Compound & Space group & Case & Theory & Remark & Result \\
\hline
TiO2 with a rutile-type crystal structure & - & (100) film strained 25% of the way to the lattice of RhO2, space group Pnnm & r2SCAN+rVV10 & not checked against measurements & share of O in the valence band edge 0.98; share of Ti in the conduction band edge 0.97 \\
polar orthorhombic (Pca21) Hf0.5Zr0.5O2 with Yb on 6.25% of the cation sites and compensating vacancies on 1.56% of the O sites & - & stress-free, one quasi-random Hf15Zr15Yb2O63 cell & r2SCAN+rVV10 & - & mean Bader charge of Yb 2.20 e; mean Bader charge of Hf 2.73 e; mean Bader charge of Zr 2.69 e; mean Bader charge of O -1.36 e \\
zinc blende AlN doped with 2.08% B on the cation sites & - & σ = 0, single SQS configuration, Al47BN48 & r2SCAN+rVV10 & - & effective coordination number of Al 4.0; mean bond length of Al 1.889 Å; effective coordination number of B 4.0; mean bond length of B 1.672 Å; effective coordination number of N 4.0; mean bond length of N 1.881 Å \\
ScAl7N8 & Cm & Mo on Sc's site, an ordered alloy, with the pure elements as reservoirs & DFT-HSE06 & a hybrid suits this metal reservoir poorly; not checked against measurements & formation energy with Fermi level at valence band top (charge -1) 9.87 eV; formation energy with Fermi level at valence band top (charge -2) 15.03 eV \\
free-standing (01-11) film of 6 cation layers cut from hexagonal (P-3m1) La2O3 & - & 3.9 × 3.9 × 6.1 Å cell setting, 2×1 lateral supercell, uptake of 3 HCl per 55 Å² of each surface & r2SCAN+rVV10 & not checked against measurements; sensitive to the arrangement of H & mean bond length of O bound to 4 cations (at the face with the lower vacuum level) 2.40 Å; mean Bader charge of O bound to 4 cations (at the face with the lower vacuum level) -1.36 e; mean bond length of O bound to 5 cations (at the face with the lower vacuum level) 2.59 Å; mean Bader charge of O bound to 5 cations (at the face with the lower vacuum level) -1.39 e; mean bond length of OH bound to 5 cations (at the face with the lower vacuum level) 2.74 Å; mean Bader charge of OH bound to 5 cations (at the face with the lower vacuum level) -0.80 e \\
boron nitride (BN) & F-43m, #216 & point defect Ti_i, chemical potentials referenced to the elemental phases & r2SCAN with HSE06 band edges & a lower state may be missing; an unsure finite-size correction; not checked against measurements & formation energy with Fermi level in mid gap 15.32 eV; most stable charge with Fermi level in mid gap 2 e \\
gas-phase dissociation InMe3(NH3) → InMe2(NH3) + CH3 & - & - & r2SCAN-D4//ωB97X-D3(BJ) & not checked against measurements & bond dissociation energy at 0 K 2.54 eV \\
dimerized Si(100) (2×1) with a single H chemisorbed on every dimer atom & - & one impact of a neutral 50 eV Ar atom, incident along the normal, on a line that passes 1.92 Å from Si 1.2 Å below the top and 0.14 Å from Si 2.5 Å below the top, slab at 0 K, depths below the host's highest atom, negative above it & r2SCAN molecular dynamics & one trajectory, not a mean & kinetic energy of the projectile (at 0.8 fs) 50.02 eV; kinetic energy of the projectile (at 5 fs) 49.97 eV; kinetic energy of the projectile (at 9.2 fs) 49.81 eV; kinetic energy of the projectile (at 13.4 fs) 49.18 eV; kinetic energy of the projectile (at 17.7 fs) 46.91 eV; kinetic energy of the projectile (at 22.1 fs) 40.97 eV \\